Simulation summary

- C₃H₆LiO₇P (P1̄, triclinic): r2SCAN+rVV10 C11 34.9 GPa, C12 19.0 GPa, C13 13.1 GPa, C22 60.8 GPa, C23 11.2 GPa, C33 19.6 GPa
- Y4RuCu2In (R-3m): r2SCAN C11 118 GPa, C12 70.7 GPa, C13 48.7 GPa, C33 146 GPa, C44 35.9 GPa, C14 0.0 GPa
- cesium dodecachlorododecaborate (R3̄, rhombohedral): r2SCAN C15 -0.5 GPa
- paraelectric antimony sulfoiodide (Pnma, orthorhombic): r2SCAN+rVV10 C11 31.9 GPa, C12 10.6 GPa, C13 9.4 GPa, C22 64.8 GPa, C23 17.2 GPa, C33 33.6 GPa
- Mg₂PtGe (P6₃/mmc, hexagonal): r2SCAN C11 204 GPa, C12 108 GPa, C13 32.0 GPa, C33 168 GPa, C44 50.9 GPa
- Li₂TlBiBr₆ (R3̄, rhombohedral): r2SCAN+rVV10 C15 2.6 GPa
- C₁₆H₂₀N₂ (P2₁/c, monoclinic): r2SCAN+rVV10 C44 7.7 GPa, C55 6.3 GPa, C66 12.8 GPa, C15 -0.8 GPa, C25 -1.4 GPa, C35 1.4 GPa
- terbium trialuminide (R3̄m, rhombohedral): r2SCAN C11 152 GPa, C12 31.8 GPa, C13 46.6 GPa, C33 175 GPa, C44 78.2 GPa, C14 -1.2 GPa
- C₁₂H₆N₁₈ORb₂ (C2/c, monoclinic): r2SCAN+rVV10 C11 43.6 GPa, C12 23.0 GPa, C13 16.3 GPa, C22 22.1 GPa, C23 16.0 GPa, C33 24.4 GPa
- Sr2Pd3In6 (P-62m): r2SCAN C11 94.9 GPa, C12 52.7 GPa, C13 42.8 GPa, C33 90.3 GPa, C44 20.9 GPa
- InTi₅Se₂S₆ (C2/m, monoclinic): r2SCAN C46 8.3 GPa
- Hf₃Zr₂Bi₂ (C2/m, monoclinic): r2SCAN C11 157 GPa, C12 84.4 GPa, C13 60.5 GPa, C22 138 GPa, C23 93.2 GPa, C33 158 GPa
- VCo₂Rh (P4/mmm, tetragonal): r2SCAN C11 307 GPa, C12 193 GPa, C13 151 GPa, C33 274 GPa, C44 176 GPa, C66 158 GPa
- Ti₂Si (P6̄2m, hexagonal): r2SCAN C11 279 GPa, C12 90.9 GPa, C13 101 GPa, C33 197 GPa, C44 103 GPa
- Ti₃NbRh₂ (P4/mmm, tetragonal): r2SCAN C11 223 GPa, C12 206 GPa, C13 125 GPa, C33 259 GPa, C44 66.6 GPa, C66 64.8 GPa
- ZrSeS (P2₁/m, monoclinic): r2SCAN+rVV10 C44 10.3 GPa, C55 9.7 GPa, C66 50.4 GPa, C15 2.7 GPa, C25 -2.6 GPa, C35 0.9 GPa